Calculated properties

## reaction Ni(CH₂CHCH₂)₂(g) + AlI₃(g) + 5/2 H₂(g) → NiAl(s) + 2 CH₃CHCH₂(g) + 3 HI(g)
ωB97M-V with measured sublimation enthalpies and rev-vdW-DF2's formation energy of the solid results
remark: this method missed its lab check
reaction enthalpy at 298 K: -0.82 eV

## the reaction Mo(N(CH3)2)4(g) + 2 CH3CH2I(g) → Mo(s) + HN(CH3)2(g) + 2 CH2CHI(g) + 2 C2H6(g) + 2 CH2NH(g) + NH3(g)
CCSD(T) with measured sublimation enthalpies results
reaction enthalpy at 298 K: 0.96 eV

## reaction Ru(C6H6)(chd)(g) + 6 NH3(g) → Ru(s) + C6H6(g) + 6 HCN(g) + 10 H2(g), chd: 1,3-cyclohexadiene
ωB97M(2) with measured sublimation enthalpies results
remark: the same calculation in ωB97M-V missed its lab check
reaction enthalpy at 298 K: 9.99 eV

## reaction 5 Ti(C6H6)2(g) + 3/2 Si3H8(g) → Ti5Si3(s) + 10 C6H6(g) + 3 H2(g) + 3/2 SiH4(g)
ωB97M(2) with measured sublimation enthalpies and rev-vdW-DF2's formation energy of the solid results
remark: the same calculation in ωB97M-V missed its lab check
reaction enthalpy at 298 K: -7.38 eV